Calculated properties

InRh₄Ti₃ (C2/m) / hybrid DFT (HSE06) / calculated electronic band gap: 0.00 eV
InHf₅(101̄0) surface (P6̄2m), 18.8 Å film / r2SCAN+D3(BJ) / density of states N(E) averaged over approximately EF ± 0.2 eV: 0.847 states/eV per atom
AgAu₃Pd₃ (P6₃/m) / hybrid DFT (HSE06) / calculated electronic band gap: 0.00 eV
UNI (P4/nmm), sheet, 1 layer / rVV10 (remark: doubtful) / density of states N(E) averaged over approximately EF ± 0.2 eV: 1.189 states/eV per atom / spin polarisation near the Fermi level: 100 %
AlInPSb(010) surface (Cc), 8.5 Å film / PBEsol+D3(BJ) / E_vac − E_VBM: 4.97 eV
Zr5C4N (C2/m), neutral Zr vacancy (site 1 of 3), 30-atom cell / DFT (LDA) / density of states N(E) averaged over approximately EF ± 0.4 eV: 0.335 states/eV per atom
Hf4C2AsS (P-6m2), (11-20) surface, 5.0 Å film / BEEF-vdW (remark: doubtful: it includes the strain energy of another functional's geometry) / γ_surf: 2.31 J/m2
IrFe₃Sc₂ (R3̄m), Ni_Fe, 1 in 12 / PET-OMat-S (machine-learned potential) / energy of substitution: -0.21 eV